{"compound": "amorphous SiO₂ with 4.1 × 10¹⁴ OH groups/cm²", "system": "reaction O-H* + O-BF2* → (O)2BF* + HF (later ligand exchange; following O-H* + BF3 → O-BF2* + HF; the grafted B is bonded to one O and one OH of the surface), 1.45 nm² supercell", "method": "transition-state theory on HSE06-D3(BJ)//r²SCAN+rVV10 with a ωB97M-V cluster correction", "remark": "r2SCAN+rVV10 missed its lab check on barriers; one patch of a glass that a learned potential made", "log₁₀ k at 100 °C (barrier crossing, k in s⁻¹)": -1.3, "log₁₀ k at 200 °C (barrier crossing, k in s⁻¹)": 1.5, "log₁₀ k at 300 °C (barrier crossing, k in s⁻¹)": 3.4, "log₁₀ k at 400 °C (barrier crossing, k in s⁻¹)": 4.7}